Simulation summary

Task: estimate the r2SCAN+rVV10 on rescaled rev-vdW-DF2 geometries result for the Mo_Co defect 0.9 Å beneath the Co/Si-terminated (100) surface of CoSi (remark: the same calculation in rev-vdW-DF2 missed its lab check on pure metals; the slab may have a lower magnetic state; the clean slab may be magnetic).
Answer: substitution energy (Mo taken from solid Mo, Co returned to ferromagnetic solid Co) 0.92 eV

Task: estimate the rev-vdW-DF2//r2SCAN+rVV10 result for MoF6 adsorbed on a full inhibitor layer of 3-hexyne (bound by hexyne → C6H9* + ½ H2; 3.4 per nm²), less one molecule per cell, on clean tungsten (110) surface (cell footprint 1.48 nm²) (remark: not checked against measurements).
Answer: molecular adsorption energy (negative if bound) -2.57 eV

Q: What does DFT-r2SCAN give for the (110) surface of BaF2 in Fm-3m (fluorite-type structure, 15.3 Å slab, with a stepped cut in a cell of 4.38 × 12.39 Å) (remark: may be a surface state)?
A: The depth of the highest filled level below the vacuum level is 7.02 eV.

Task: estimate the r2SCAN+rVV10 result for a 5-layer stack of BN in Ab Bc Ca Ab Ca stacking (sites labeled bottom to top, uppercase for anions and lowercase for cations) (remark: not checked against measurements).
Answer: mean electrostatic potential at layer 2's atoms minus layer 1's (from the bottom) 143.2 mV, electron transfer upward from layer 1 to layer 2 -3.26 ×10¹² cm⁻², mean electrostatic potential at layer 3's atoms minus layer 2's (from the bottom) 126.1 mV, electron transfer upward from layer 2 to layer 3 -3.21 ×10¹² cm⁻², mean electrostatic potential at layer 4's atoms minus layer 3's (from the bottom) 118.3 mV and electron transfer upward from layer 3 to layer 4 -3.22 ×10¹² cm⁻²

Task: estimate the DFT-r2SCAN result for substitutional Ni (Ni<sub>Ru</sub>) in Ru in P6<sub>3</sub>/mmc (remark: not checked against measurements).
Answer: solution energy (against bulk Ni) 0.49 eV

Task: estimate the r2SCAN with semicore states result for an O atom (bonded to 2 In and 1 Ga at 1.87 to 2.12 Å) in amorphous indium gallium zinc oxide with an atomic ratio of In:Ga:Zn = 3:1:2 (defect-free quenched configuration #6) (remark: such values missed their lab check; a learned potential made the glass).
Answer: quadrupole coupling C_Q of ¹⁷O 4.63 MHz

Q: What does a collision-limit estimate on CCSD(T)//PBE0-D3(BJ) give for the gas-phase reaction InH2(SiH3) → InH(SiH3) + H (remark: not checked against measurements)?
A: The log10 of an upper bound on the high-pressure rate constant in s⁻¹ (200 °C) is -16.6, the log10 of an upper bound on the high-pressure rate constant in s⁻¹ (300 °C) is -10.9 and the log10 of an upper bound on the high-pressure rate constant in s⁻¹ (400 °C) is -6.9.

Q: What does scalar-relativistic r2SCAN give for the potassium–vanadium neutral-atom pair in isolation (lowest-lying state found, rV(r)/(Z_1Z_2) in atomic units) (remark: not checked against measurements; r2SCAN's free V atom has a configuration that isn't the lowest in CCSD(T))?
A: The screening function (0.8 Å apart) is 0.0237, the screening function (0.9 Å apart) is 0.0168, the screening function (1 Å apart) is 0.0125, the screening function (1.1 Å apart) is 0.00916, the screening function (1.2 Å apart) is 0.00674 and the screening function (1.3 Å apart) is 0.00492.

Task: estimate the harmonic transition-state theory on optB88-vdW//rev-vdW-DF2 result for the RhCl(PF3)2* + Si* → Rh(PF3)2* + SiCl* step on the (111) surface of Rh (remark: the same calculation in rev-vdW-DF2 missed its lab check on barriers; the saddle is only one stage's, and another may be higher; DFT didn't follow the whole path).
Answer: log10 of the forward rate constant in s⁻¹ (200 °C, per site at unit coverages) 9.7, log10 of the forward rate constant in s⁻¹ (300 °C, per site at unit coverages) 10.3, log10 of the forward rate constant in s⁻¹ (400 °C, per site at unit coverages) 10.6 and log10 of the backward rate constant in s⁻¹ (300 °C, per site at unit coverages) 8.2

Q: What does scalar-relativistic r2SCAN give for the nitrogen–potassium neutral-atom pair in isolation (lowest-lying state found, rV(r)/(Z_1Z_2) in atomic units) (remark: not checked against measurements)?
A: The screening function (1.4 Å apart) is 0.00303, the screening function (1.5 Å apart) is 0.00233, the screening function (1.6 Å apart) is 0.00185, the screening function (1.8 Å apart) is 0.000456, the screening function (2 Å apart) is -0.000622 and the screening function (2.2 Å apart) is -0.00115.

Task: estimate the ωB97X-D3(BJ) result for gaseous HfCl2(NH2)2⁺ (doublet, cation of: diamidodichlorohafnium).
Answer: zero-point energy 1.414 eV

Task: estimate the rev-vdW-DF2//r2SCAN+rVV10 result for the reaction O-H* + HfI4 → O-HfI3* + HI (first ligand exchange) on hydroxylated monoclinic HfO<sub>2</sub>(-111) with 2.3 terminal and 2.3 bridging OH/nm² (cell cross-section 1.31 nm² parallel to the surface) (remark: r2SCAN+rVV10 missed its lab check on barriers; a higher saddle may lie on the way; a lower path may exist; other bonds change too).
Answer: activation barrier (from the adsorbed state) 1.00 eV and overall barrier (largest rise from any state to a later one, desorption included) 1.08 eV

Q: What does B3LYP-D4/C-PCM give for the TS3 structure on the Si–O cleavage pathway of SiF<sub>3</sub>-OSi(OH)<sub>2</sub>F (a molecular model of SiO<sub>2</sub>) reacting with HF in water (3 further explicit waters, etchant at 1 mol/L, associative path; at this point: H transfer)?
A: The Si-O distance (bond to the leaving group) is 1.883 Å and the magnitude of the imaginary frequency is 231 cm-1.

Task: estimate the DFT-r2SCAN result for an O atom (bonded to 1 In and 3 Ga; to 1 In and 2 Ga without the defect; 3.47 Å from the defect) at interstitial H (charge -1; as a hydroxyl; nearest metals Zn at 2.5 Å, Ga at 2.5 Å, In at 2.7 Å, Ga at 2.8 Å and Ga at 2.8 Å) in amorphous In-Ga-Zn oxide (In:Ga:Zn = 2:2:1) (remark: such values missed their lab check; a learned potential made the glass; metals trap two of the electrons, and in HSE06 such forms are almost never as stable as charge +1).
Answer: quadrupole coupling C_Q of ¹⁷O -2.24 MHz and field-gradient asymmetry η 0.67

Q: What does r2SCAN+rVV10 in VASP give for the COS/α-Al<sub>2</sub>O<sub>3</sub>(0001) adsorption system, bare surface (intact molecule, surface coverage 0.73 nm^-2) (remark: not checked against measurements)?
A: The adsorption energy (negative if bound) is -1.50 eV.

Q: What does r2SCAN+SOC + Boltzmann transport with a constant relaxation time give for In<sub>3</sub>S<sub>4</sub> (indium sulfide) in Fd-3m (geometry optimized at the r²SCAN level) (remark: the same calculation in r2SCAN missed its lab check on Hall coefficients for a constant mean free path)?
A: The ordinary weak-field Hall coefficient at 295 K (negative if electron-like) is -8.32 ×10⁻¹⁰ m³/C.

Q: What does HSE06+rVV10 on r2SCAN+rVV10 geometries give for isolated Ru atom on substrate-free 1H-WSe<sub>2</sub> single layer with a same-side Se vacancy pair on nearest-neighbour sites of the upper face (remark: the same calculation in r2SCAN+rVV10 missed its lab check)?
A: The binding energy (at its deepest site, against the free atom, positive if bound) is 4.99 eV, the energy relative to the free atom (at the transition state for passing through) is -1.23 eV, the energy relative to an adatom on the pristine sheet (at its deepest site) is -3.05 eV and the energy relative to an adatom on the pristine sheet (at the transition state for passing through) is 0.71 eV.

Q: What does r2SCAN-D4//ωB97X-D3(BJ) give for the gas-phase dissociation C2H5Cl → CH3CHCl + H (parent molecule: chloroethane) (remark: not checked against measurements)?
A: The bond dissociation energy at 0 K is 3.86 eV.

Q: What does DFT-r2SCAN give for a Zn atom (bonded to 3 O; to 4 O without the defect; 2.29 Å from the defect) at an O vacancy holding one H (charge +1; as H on metal; the missing O was bonded to 1 In, 1 Ga and 1 Zn; nearest metals Ga at 2.0 Å, Zn at 2.3 Å, In at 2.7 Å, Zn at 3.3 Å and Zn at 3.5 Å) in amorphous indium gallium zinc oxide with an atomic ratio of In:Ga:Zn = 1:3:6 (remark: such values missed their lab check; a learned potential made the glass; includes a lasting rearrangement of the glass)?
A: The quadrupole coupling C_Q of ⁶⁷Zn is 46.1 MHz and the field-gradient asymmetry η is 0.64.

Task: estimate the r2SCAN+rVV10 result for the reaction SiMe2(NMe2)2 → SiMe2(NMe2)* + NMe2* (SiMe2(NMe2)2 = bis(dimethylamino)dimethylsilane) on amorphous TiO2 with 4.1 OH per nm² (1.46 nm² cell) (remark: one patch of a glass that a learned potential made).
Answer: Si-O distance at the transition state (a bond that the reaction forms) 1.78 Å, N-Ti distance at the transition state (a bond that the reaction forms) 2.05 Å, Si-N distance at the transition state (a bond that the reaction breaks) 2.49 Å and lower bound on the transition state's imaginary frequency 186 cm-1

Q: What does spin-polarized r2SCAN+rVV10 on geometries relaxed without spin give for a SrRuO<sub>3</sub>/t-PbTiO<sub>3</sub> (P4mm)/SrRuO<sub>3</sub> (001) junction with SrO-terminated electrodes at zero bias (short circuit) (17 cation planes thick, ending in TiO2, cubic perovskite SrRuO3 strained to fit the film, abrupt single-domain model, with Al in place of all the outermost cations at its top interface, polarized toward the top interface) (remark: the same calculation in HSE06 missed its lab check; carriers spilled into the film in r2SCAN+rVV10, so barriers and fields reflect a pinned band edge, not the interface)?
A: The electron barrier (interface that the polarization points away from) is 2.01 eV, the electron barrier (interface that the polarization points toward) is 1.02 eV, the hole barrier (interface that the polarization points away from) is 0.00 eV and the hole barrier (interface that the polarization points toward) is 0.99 eV.

Task: estimate the r2SCAN+rVV10 result for the reaction Si-N + HBr → Si-Br + H-N of one molecule with one Si-N bond in hydrogenated a-SiCN containing 39 atom % H (Si<sub>36</sub>N<sub>22</sub>C<sub>28</sub>H<sub>54</sub> supercell) (at one 1.76 Å bond picked for a low transition state, with the attacked Si bonded to 1 H, 1 N and 2 C, and the leaving N to 3 Si at angles of 112° and 128° to the bond, in the product) (remark: the glass is a bond-switching model).
Answer: Bader charge of the attacked Si 2.65 e, Bader charge of the leaving N -1.98 e, Bader charge of the molecule's Br -0.68 e and Bader charge of the transferred H 0.44 e

Task: estimate the ωB97M-V//ωB97X-D3(BJ) result for the SnCl + Cl⁻ channel of DEA to gaseous SnCl<sub>2</sub> (remark: not checked against measurements).
Answer: thermochemical threshold energy at 0 K 0.33 eV

Task: estimate the rev-vdW-DF2//PBE0-D3(BJ) result for the gas-phase reaction Ru3(CO)12 → Ru3(CO)11 + CO (remark: the same calculation in ωB97M-V missed its lab check).
Answer: reaction enthalpy at 298 K 145.3 kJ/mol

Q: What does r2SCAN with HSE06 band edges + a polaron self-interaction correction give for a substitutional Y impurity at the Si site (Y<sub>Si</sub>) in ZrSiO<sub>4</sub> in I4<sub>1</sub>/amd (remark: this method missed its lab check on levels)?
A: The zero phonon line (electron capture at charge 0) is 4.51 eV, the relaxation energy (electron capture at charge 0) is 1.52 eV, the mean phonon energy (electron capture at charge 0) is 80 meV, the classical barrier to nonradiative capture (electron capture at charge 0) is 1.47 eV and the emission width at 300 K (electron capture at charge 0) is 0.86 eV.

Q: What does DFT-r2SCAN give for a free-standing (110) nanofilm (thickness 0.76 nm) of NiSi<sub>2</sub> (nickel silicide) in Fm-3m (at 300 K, for charge transport in the [001] direction in a slab of 4 atomic planes) (remark: not checked against measurements)?
A: The ballistic conductance per width (Fermi level shifted by -0.2 eV) is 3.06 G₀/nm, the ballistic conductance per width (Fermi level shifted by -0.1 eV) is 4.09 G₀/nm, the ballistic conductance per width (Fermi level shifted by +0.1 eV) is 6.35 G₀/nm and the ballistic conductance per width (Fermi level shifted by +0.2 eV) is 6.85 G₀/nm.

Task: estimate the DFT-r2SCAN result for the (111) face of RuSi (ruthenium silicide) in Pm-3m (relaxed 1×1 slab, t = 16.8 Å, layer spacing d = 0.84 Å at the cut, as-cleaved Ru/Si surfaces, uppermost Si on the Si surface).
Answer: outward displacement from the bulk site -0.09 Å, lateral displacement from the bulk site 0.00 Å, Bader charge 0.46 e and shortest Si-Ru distance 2.482 Å

Task: estimate the r2SCAN+rVV10 result for rock salt Al0.67Sc0.33N with Y on 12.5% of the cation sites (stress-free, one quasi-random Al26Sc16Y6N48 cell) (remark: this method missed its lab check).
Answer: energy relative to the wurtzite phase 133.1 meV per formula unit

Task: estimate the r2SCAN+rVV10 result for initially unpassivated, dimerized silicon (100) in the buckled p(2×2) structure, after taking up 6.8 HBr per nm² by adsorption (simulation cell with a 1.18 nm² cross-section parallel to the surface) (remark: a rebuilt layer, which a real surface needn't reach; this method missed its lab check on level shifts).
Answer: shift of the vacuum level from the unmodified surface (against the potential deep in the slab) 0.37 eV

Q: What does HSE06 on r2SCAN+rVV10 geometries give for antipolar orthorhombic Pbca ZrO<sub>2</sub> (pinned to the (111) surface mesh of the polar phase at +2% biaxial strain, own lowest-energy film orientation) (remark: not checked against measurements)?
A: The energy relative to the polar Pca21 film is 6.4 meV per formula unit.

Q: What does r2SCAN-D4//rev-vdW-DF2 give for solid Cu(C8H5F3NO)2 (C8H5F3NO has SMILES [O-]C(=Cc1ccccn1)C(F)(F)F) (molecular crystal, SG P-1, 2 f.u./primitive cell) (remark: the same calculation in rev-vdW-DF2 missed its lab check on differences between like compounds; melting and decomposition are ignored; this method overstates metal-organics' vapor pressures, on average over tenfold)?
A: The log10 of the vapor pressure in Pa (25 °C) is -6.4, the log10 of the vapor pressure in Pa (125 °C) is -0.2, the log10 of the vapor pressure in Pa (175 °C) is 1.8, the log10 of the vapor pressure in Pa (225 °C) is 3.5 and the sublimation temperature at a vapor pressure of 1 Torr is 456 K.

Task: estimate the r2SCAN+rVV10 result for the reaction HfCl4 → HfCl3* + Cl* at a full inhibitor layer of acetic acid (bound by AcOH + OH* → C2H3O2* + H2O; 5.7 per nm²) on wurtzite CoO(0001) with 5.7 bridging OH per nm² (a model of cobalt's native oxide) (1.40 nm² cell) (remark: an unconfirmed saddle).
Answer: reacting Hf-O distance at the transition state 2.82 Å, reacting Cl-Co distance at the transition state 2.48 Å and reacting Hf-Cl distance at the transition state 2.63 Å